Computed values

HSE06 on r²SCAN geometries gives an O atom (bonded to 2 In, 1 Ga and 1 Zn; 3.52 Å from the defect) at an O vacancy holding two H (charge +2; as one H on metal and a hydroxyl; the missing O was bonded to 2 Ga and 1 Zn; nearest metals Ga at 2.0 Å, Zn at 2.1 Å, Ga at 2.5 Å, Ga at 3.1 Å and In at 3.4 Å) in non-crystalline InGaZnO₄ (remark: such values missed their lab check; a learned potential made the glass) a quadrupole coupling C_Q of ¹⁷O of 2.72 MHz.